Simulation summary

According to PBE+D4, a sheet of InGaTe2 (two layers, turned 180°, Te over a hollow) has a calculated band gap of 0.76 eV.

At the WC level, MgZnPI (space group Pc) (2 + 2 superlattice) shows a calculated band gap of 0.96 eV.

At the HSE06 level, Sn2Pb2TeSSe2 (space group P4/mmm, no. 123) (3 + 3 superlattice) shows a calculated band gap of 0.00 eV.

At the PBE0 level, Ba$_{2}$F$_{2}$IBr (space group P4mm) (superlattice with 1/1 periodicity) shows a calculated band gap of 5.97 eV.

At the PBE level, HfZrTi$_{2}$Si$_{4}$ (space group P$\bar{1}$) (superlattice with 2/2 periodicity) shows a calculated band gap of 0.00 eV.

According to LDA, HfTiO$_{4}$ (space group I$\bar{4}$m2) (superlattice with 1/1 periodicity) has a calculated band gap of 2.17 eV. In the lab, HfTiO4 (orthorhombic, Pbcn) shows an optical gap of 3.42 eV (film, as deposited, indirect allowed transition, XPS Hf:Ti 0.48:0.52, optical absorption).

At the PBE level, a nanosheet of PtTe$_{2}$ (bilayer, parallel stacking, Te above subsurface Te) shows a calculated band gap of 0.00 eV.

At the r2SCAN level, HfZrGeSiS$_{2}$ (space group Pmm2) (superlattice with 1/1 periodicity) shows a calculated band gap of 0.00 eV.